Simulation summary

RPBE predicts that the Ti-doped (112̄2)[11̄00] symmetric tilt GB in hcp Ru (1 solute atom per 0.95 nm²) (remark: the same calculation in r2SCAN missed its lab check) has a segregation energy from a substitutional site in bulk Ru (negative if bound) (most stable site) of -0.28 eV.
r2SCAN meta-GGA predicts that Si at the coincidence interface of Ru(0001) with β-Si₃N₄(0001) (solute at an Ru site, 3.1 Å from the interface plane, 1.58 nm² of interface per solute atom, matching 25:3 surface unit cells, rotated 30°, Si₃N₄ at 2.6% and 2.6% strain) (remark: not checked against measurements; an idealized interface, with no sites tried inside the Si3N4) has a segregation energy from a substitutional site in bulk Ru (negative if bound) of -0.15 eV.
r2SCAN meta-GGA predicts that copper segregated at the Ru(0001)∥Si-terminated 3C-SiC(111) coincidence interface (solute at an Ru site, 1.2 Å from the interface plane, 0.76 nm² of interface per solute atom, matching 4:3 surface unit cells, rotated 30°, SiC at 1.4% and 1.4% strain) (remark: not checked against measurements; an idealized interface, with no sites tried inside the SiC) has a segregation energy from a substitutional site in bulk Ru (negative if bound) of -0.73 eV.
RPBE gives Si at the coincidence interface of Ru(0001) with Al-terminated α-Al2O3(0001) (one solute per 0.76 nm² of interface, lattice-matched at 3:1 surface cells with a 30° twist, mismatch strain of -1.6% and -1.6% taken up by Al₂O₃) (remark: not checked against measurements; an idealized interface, with no sites tried inside the Al2O3; the cell's two interfaces act on each other across the thin layer) a segregation energy from a substitutional site in bulk Ru (negative if bound) (most stable site) of -0.61 eV.
r2SCAN meta-GGA gives interfacial Cu in the Ru(0001)/bcc-Ta(110) coincidence-lattice supercell (substituting on the most compressed Ru site, one solute atom per 0.76 nm², matched at 6:5 surface cells, rotated by 19.5°, Ta strained by 0.2% and -1.8%) (remark: not checked against measurements; an idealized interface, with no sites tried inside the Ta) a segregation energy from a substitutional site in bulk Ru (negative if bound) of -0.12 eV.
r2SCAN meta-GGA gives Co at the Ru(0001)/TiN(111) coincidence interface with Ti-terminated TiN (solute at an Ru site, 1.2 Å from the interface plane, 1.01 nm² of interface per solute atom, matching 16:13 surface unit cells, rotated 13.9°, TiN at 0.3% and 0.3% strain) (remark: not checked against measurements; an idealized interface, with no sites tried inside the TiN) a segregation energy from a substitutional site in bulk Ru (negative if bound) of -0.45 eV.
DFT (PBEsol) predicts that W segregated to the coincidence interface between Ru(0001) and Ta-terminated TaN(0001) in the WC structure (one solute per 1.01 nm² of interface, lattice-matched at 16:13 surface cells with a 13.9° twist, mismatch strain of 2.2% and 2.2% taken up by TaN) (remark: not checked against measurements; an idealized interface, with no sites tried inside the TaN) has a segregation energy from a substitutional site in bulk Ru (negative if bound) (most stable site) of -0.13 eV.
r2SCAN meta-GGA predicts that Si at the coincidence interface of Ru(0001) with O-terminated α-quartz SiO2(0001) (substituting on the most compressed Ru site, one solute atom per 0.82 nm², matched at 13:4 surface cells, rotated by 13.9°, SiO2 strained by -0.9% and -0.9%) (remark: not checked against measurements; an idealized interface, with no sites tried inside the SiO2; a lower, rearranged form isn't counted) has a segregation energy from a substitutional site in bulk Ru (negative if bound) of -1.26 eV.